DFT results

We ran r2SCAN+rVV10 on ordered BaTe$_{0.75}$Se$_{0.25}$ (Cmmm, orthorhombic) and found that its average electron effective mass is 0.40 m_e. We ran r2SCAN meta-GGA on Nb2RuPd (P4/mmm) and found that its average Bader charge of Nb is 0.98 e, its average Bader charge of Ru is -1.06 e and its average Bader charge of Pd is -0.90 e. When Zr$_2$CrCoIr$_2$Al$_2$ (P$\bar{4}$m2, tetragonal) is calculated with r2SCAN meta-GGA, the average Bader charge of Zr is 1.57 e, the average Bader charge of Cr is 0.23 e, the average Bader charge of Co is -0.54 e, the average Bader charge of Ir is -2.95 e and the average Bader charge of Al is 1.54 e. We ran r2SCAN meta-GGA on BaAg2PbF8 (I-4) and found that its enthalpy of formation is -2.32 eV/atom. We ran r2SCAN meta-GGA on Ba$_2$AlUS$_6$ (Fm$\bar{3}$m, cubic) and found that its absolute local spin moment on U including SOC is 1.04 Bohr magnetons. When Ca3Si4 (P63/m) is calculated with r2SCAN meta-GGA, the d$_{NN}$(Si–Si) is 2.38 Å and the distance between the nearest calcium and silicon atoms is 2.86 Å. When NiRh$_2$Pt (P4/mmm, tetragonal) is calculated with r2SCAN meta-GGA, the resistivity–mean free path product along the worst axis is 5.31 ×10⁻¹⁶ Ω m² and the spin polarization P of the electric current is -8 %. When Mg$_{14}$ZrNi (P$\bar{6}$m2, hexagonal) is calculated with r2SCAN meta-GGA, the imaginary part of the interband dielectric function at 3 eV is 9.5 and the imaginary part of the interband dielectric function at 5 eV is 2.0.